Q: What does HSE06+D3 give for orthorhombic YSCl (space group Pmmn, #59)?
A: The lattice constant a is 3.995 Å, the cell parameter along the b axis is 5.334 Å, the c-axis lattice parameter is 7.683 Å, the mass density is 3.173 g cm⁻³ and the average nearest-neighbor distance ⟨d$_{NN}$⟩ is 2.672 Å.

Task: estimate the vdW-DF-cx result for tetragonal niobium cobalt selenide (NbCoSe$_{2}$) (space group P$\bar{4}$m2, #115) (biaxially strained by +1.2% in the (001) plane).
Answer: cell volume per atom 20.6 Å³/atom